First-principles data

monoclinic As2Se3 [P21/c], vanadium (V, which isn't a vacancy) on As's site, on the 4e site with 3 Se neighbours at a mean 2.42 Å by r2SCAN+rVV10 → net atomic charge of V from Bader analysis, defect charge state +1 1.40 e, net atomic charge of V from Bader analysis, defect charge state 0 1.34 e, net atomic charge of V from Bader analysis, defect charge state -1 1.21 e
rutile GeO2 [P42/mnm], vanadium (V, which isn't a vacancy) on Ge's site by r2SCAN → net atomic charge of V from Bader analysis, defect charge state +1 2.43 e, net atomic charge of V from Bader analysis, defect charge state 0 2.24 e, net atomic charge of V from Bader analysis, defect charge state -1 1.98 e